DFT results

- monoclinic Ag2 Br3 I1 Na2 [C2, #5]: B1WC (remark: doubtful: it includes the strain energy of another functional's geometry) ΔE_mix vs. I4̄2m Ag₄Br₃I and I4̄2m Na₄Br₃I -2.287 meV per atom